crystal	symmetry	method	remark	result
Ba2RhIrZn6	R-3m	r2SCAN	-	states at the Fermi level per eV per atom of its element (Ba 5d) 1.01; states at the Fermi level per eV per atom of its element (Rh 4d) 0.33; states at the Fermi level per eV per atom of its element (Ir 5d) 0.20; states at the Fermi level per eV per atom of its element (Zn 3d) 0.011
tetragonal Ru2AuZn9	P4/mmm	r2SCAN	metallic, and in good metals electrons carry most of the heat	bulk over shear modulus 2.94; longitudinal sound speed 4.53 km/s; transverse sound speed 2.19 km/s; mean sound speed 2.46 km/s; Debye temperature 305 K; minimum lattice thermal conductivity 0.86 W/(m K)
hexagonal RbYSeS	P6_3mc	r2SCAN+rVV10	-	mean Bader charge (Rb) 0.79 e; mean Bader charge (Y) 2.01 e; mean Bader charge (Se) -1.37 e; mean Bader charge (S) -1.43 e
Hf2NiPt	P21/m	r2SCAN	-	elastic constant (C46) -2.6 GPa